[DFT-r2SCAN] U4B3C5 (Pmm2) (remark: the magnetic order is undecided): largest atomic moment = 1.13 μB, magnetisation = 0.23 T, size of the spin polarisation at Fermi level = 32 %, lead of parallel spins over the best other order = -7 meV per magnetic atom
[DFT-r2SCAN] Co9Ni8Th2 (R-3m): largest atomic moment = 1.83 μB, magnetisation = 0.85 T, size of the spin polarisation at Fermi level = 49 %, lead of parallel spins over the best other order = 21 meV per magnetic atom
[r²SCAN+rVV10] Br2Cl2CsRe (C2/c): largest atomic moment = 2.33 μB, magnetisation = 0.00 T, lead of parallel spins over the best other order = -96.5 meV per magnetic atom
[r²SCAN+U] Li2NiFeO4 (P2/c): largest atomic moment = 3.91 μB, magnetisation = 0.68 T, lead of parallel spins over the best other order = 5.6 meV per magnetic atom
[DFT-PBE] Fe2Ge2Sr (I4/mmm): largest atomic moment = 1.74 μB, magnetisation = 0.00 T, size of the spin polarisation at Fermi level = 0.0 %, lead of parallel spins over the best other order = -36 meV per magnetic atom
[r²SCAN+U] Cl6CrPd (C2): largest atomic moment = 2.71 μB, magnetisation = 0.00 T, lead of parallel spins over the best other order = -2 meV per magnetic atom
[r²SCAN+rVV10] Cl6Cs2FeHg (Fm-3m): largest atomic moment = 3.77 μB, magnetisation = 0.17 T, size of the spin polarisation at Fermi level = 42 %, lead of parallel spins over the best other order = 93 meV per magnetic atom
[DFT-PBE] MnPt2B (C2/m): largest atomic moment = 3.51 μB, magnetisation = 0.00 T, size of the spin polarisation at Fermi level = 0.0 %, lead of parallel spins over the best other order = -116 meV per magnetic atom